First-principles data

| Compound | Symmetry | Case | Theory | Remark | Bond distance r_Ga–O (bond with the largest elongation, ε_tensile = 9%) [angstrom] | Bond distance r_Ga–O (bond with the largest elongation, ε_tensile = 9.8%) [angstrom] | Bond distance r_Ga–O (bond with the largest elongation, ε_tensile = 10.5%) [angstrom] | Bond distance r_Ga–O (bond with the largest elongation, ε_tensile = 12%) [angstrom] |
|---|---|---|---|---|---|---|---|---|
| Ga2O3 | C2/m | β-Ga2O3 structure, b < c < a, β = 104°, uniaxial strain perpendicular to (100), in-plane lattice parameters fixed | r2SCAN | past the first instability in r2SCAN | 2.278 | 2.337 | 2.422 | 2.611 |